cubic TiRuCoGe (No. 216), neutral vacancy on the cobalt sublattice, 32-atom supercell by r²SCAN (remark: doubtful) => electronic DOS in a window of about ±0.4 eV centered on the Fermi energy 0.350 states/eV per atom, spin polarization near the Fermi level 69.65 %, total magnetic moment per cell 5.095 Bohr magnetons, largest atomic spin magnetic moment 1.157 Bohr magnetons
hexagonal Ca$_2$Cu$_2$AsSb (No. 187), neutral vacancy on the copper sublattice (next to 3 Sb), 24-atom supercell by PBEsol (remark: doubtful: the average over energy may be far from the value at the Fermi level itself, and can even change the other way) => electronic DOS in a window of about ±0.4 eV centered on the Fermi energy 0.138 states/eV per atom
tetragonal V$_2$Cr$_3$ (No. 139), tin replacing vanadium, 1/10 substitution by LDA => electronic DOS in a window of about ±0.4 eV centered on the Fermi energy 0.905 states/eV per atom
monoclinic Hf$_2$TiGe$_2$ (No. 12) by PBEsol => electronic DOS in a window of about ±0.4 eV centered on the Fermi energy 0.676 states/eV per atom
rhombohedral Y$_2$InN (No. 166) by HSEsol => electronic DOS in a window of about ±0.4 eV centered on the Fermi energy 0.411 states/eV per atom
cubic CaAgCu$_4$ (No. 216), sodium replacing calcium, 1/4 substitution by r2SCAN+SOC => electronic DOS in a window of about ±0.4 eV centered on the Fermi energy 0.334 states/eV per atom
Ti2V2SiC2 (C2/m) by PBEsol => electronic DOS in a window of about ±0.4 eV centered on the Fermi energy 0.627 states/eV per atom
cubic Mo$_3$Ru (No. 223), neutral vacancy on the ruthenium sublattice, 32-atom supercell by HSE06 => electronic DOS in a window of about ±0.4 eV centered on the Fermi energy 0.836 states/eV per atom
tetragonal Fe$_2$Ni$_9$Zn (No. 123), neutral vacancy on the nickel sublattice (site 4 of 4), 48-atom supercell by BEEF-vdW => electronic DOS in a window of about ±0.4 eV centered on the Fermi energy 0.832 states/eV per atom, spin polarization near the Fermi level -49.52 %, total magnetic moment per cell 39.89 Bohr magnetons, largest atomic spin magnetic moment 2.829 Bohr magnetons
orthorhombic MgY$_2$Rh$_4$P$_3$ (No. 21) by TM => electronic DOS in a window of about ±0.4 eV centered on the Fermi energy 0.446 states/eV per atom
Mg5Sc4 (I4/mmm), In substituting for Mg (next to 8 Mg and 4 Sc), 10% In by PBEsol => electronic DOS in a window of about ±0.4 eV centered on the Fermi energy 0.969 states/eV per atom
rhombohedral Zr$_3$TiN (No. 166), carbon replacing nitrogen, 1/7 substitution by HSE06 => electronic DOS in a window of about ±0.4 eV centered on the Fermi energy 0.759 states/eV per atom
tetragonal TaVW$_4$ (No. 123), neutral vacancy on the tungsten sublattice (next to 4 Ta, 1 V and 9 W), 24-atom supercell by MVS => electronic DOS in a window of about ±0.4 eV centered on the Fermi energy 0.614 states/eV per atom
Y2NiZn (Fm-3m), Cu substituting for Ni, 25% Cu by HSE06 => electronic DOS in a window of about ±0.4 eV centered on the Fermi energy 0.551 states/eV per atom
hexagonal AgCuO$_2$ (No. 194), cadmium replacing copper, 1/8 substitution by r²SCAN => electronic DOS in a window of about ±0.4 eV centered on the Fermi energy 0.260 states/eV per atom, spin polarization near the Fermi level 17.80 %, total magnetic moment per cell 14.63 Bohr magnetons, largest atomic spin magnetic moment 0.973 Bohr magnetons
monoclinic La$_6$As$_2$SbBi$_3$ (No. 12) by r²SCAN => electronic DOS in a window of about ±0.4 eV centered on the Fermi energy 0.138 states/eV per atom
InAl5N3As3 (Cm) by PBEsol => electronic DOS in a window of about ±0.4 eV centered on the Fermi energy 0.073 states/eV per atom
trigonal La$_3$CoGa$_3$Ge$_2$ (No. 157) by LDA => electronic DOS in a window of about ±0.4 eV centered on the Fermi energy 0.496 states/eV per atom, largest atomic spin magnetic moment 0.000 Bohr magnetons
hexagonal Mg$_2$NiTe$_3$ (No. 182) by LDA (remark: not the ground state; doubtful) => electronic DOS in a window of about ±0.4 eV centered on the Fermi energy 0.494 states/eV per atom
cubic Pt$_7$Al (No. 225), gallium replacing aluminum, 1/4 substitution by BEEF-vdW => electronic DOS in a window of about ±0.4 eV centered on the Fermi energy 1.054 states/eV per atom
hexagonal Ti$_4$GaGeN$_2$ (No. 187), tin replacing gallium, 1/4 substitution by rev-vdW-DF2 => electronic DOS in a window of about ±0.4 eV centered on the Fermi energy 0.523 states/eV per atom
orthorhombic Co$_{13}$Ga$_3$ (No. 38) by r²SCAN => electronic DOS in a window of about ±0.4 eV centered on the Fermi energy 0.683 states/eV per atom, spin polarization near the Fermi level -56.38 %, largest atomic spin magnetic moment 1.807 Bohr magnetons
rhombohedral TaRe$_3$S$_4$Te$_4$ (No. 160), antimony replacing sulfur (next to 3 Re), 1/16 substitution by r²SCAN => electronic DOS in a window of about ±0.4 eV centered on the Fermi energy 0.424 states/eV per atom
orthorhombic Cu$_2$CrSiSe$_4$ (No. 42) by PBEsol => electronic DOS in a window of about ±0.4 eV centered on the Fermi energy 0.323 states/eV per atom, spin polarization near the Fermi level 98.46 %, largest atomic spin magnetic moment 3.558 Bohr magnetons